First-principles data

At the rev-vdW-DF2 level, the reaction CH2C(O)CHC(CH2)O* + O* → CH2C(O)CHC(CH)O* + OH* on Pt(111) (remark: this method missed its lab check) shows an E$_{a}$ relative to separately adsorbed reactants of 1.61 eV. According to RPBE//rev-vdW-DF2, the reaction Ir(EtCp)(chd)* + O* → Ir(cyclo[C(CHCH3)CHCHCHCH])(chd)* + OH* on Ir(111) precovered with 7.4 O per nm² (1.61 nm² cell, chd: 1,3-cyclohexadiene) (remark: includes a transfer of charge that depends on the cell, and is probably overstated; an adsorbed state may be short-lived) has an E$_{a}$ relative to separately adsorbed reactants of 0.87 eV.